Calculated properties

CaF6In, (001) film, ~13 Å thick, outermost F replaced by Cl by SG4 -> density of states within about 0.2 eV of the Fermi energy 1.967 states/eV per atom
BCo2 (space group I4/mcm), Ni at the Co position, sublattice concentration 1/16 by PBEsol -> a-axis lattice constant 4.908 Å, unit cell dimension c 4.178 Å, ⟨d⟩ from the doped site to its 15 NNs 2.436 Å, per-atom volume change ΔV/V_0 0.051 %
CoFeTa4(1 0 0) slab (space group I422), 6.0 Å thick layer by r2SCAN -> surface energy 3.1 J/m2
B3Mo5 (space group Fmmm), C at the B position (10-fold site), sublattice concentration 1/12 by r2SCAN -> density of states within about 0.4 eV of the Fermi energy 0.505 states/eV per atom
GeHfO8SiTi (space group Imm2) by HSE06 -> crystallographic density D_x 6.328 g/cm³, mean nearest-neighbour distance 1.846 Å, a-axis lattice constant 6.269 Å, lattice parameter b 6.448 Å, unit cell dimension c 5.909 Å, mean bond length at the Ge site for 6-fold coordination 1.907 Å
ScTe (space group P63/mmc), Zr at the Sc position, sublattice concentration 1/16 by HSE06 (remark: doubtful) -> density of states within about 0.4 eV of the Fermi energy 0.502 states/eV per atom
Ga3LaRu2 (space group P6/mmm) by SCAN+rVV10 -> density of states within about 0.4 eV of the Fermi energy 0.759 states/eV per atom
YScO3 (space group R3), neutral Sc vacancy (site 2 of 2), 30-atom cell by HSE06 -> calculated widest band gap in the vicinity of the Fermi level 3.283 eV, calculated highest occupied to lowest unoccupied eigenvalue gap 1.381 eV, total spin magnetic moment of the cell 3 μ_B, largest single-site spin moment (m_max) 0.888 μ_B [experiment: YScO3 (phase not stated): band gap 5.8 eV (film, co-sputtered on Ge)]
CoCu5Pt4 (space group P-1) by MS-B86bl -> net spin moment 0.3 μB/atom
NiPb2SnSr (space group I4mm) by r2SCAN -> crystallographic density D_x 8.529 g/cm³, mean nearest-neighbour distance 2.750 Å, a-axis lattice constant 4.883 Å, unit cell dimension c 11.10 Å, average nearest-neighbor distance for lead atoms 2.651 Å, average nearest-neighbor distance for tin atoms 2.463 Å
AsLa6P2Se3 (space group C2/m), neutral As self-interstitial, 36-atom supercell, elemental reference states by BEEF-vdW (remark: doubtful: it includes the strain energy of another functional's geometry) -> formation energy 2.0 eV
HfSi8Zr7 (space group Cm) by PET-MAD-S 1.6 (machine-learned potential) -> V/N 18 Å^3/atom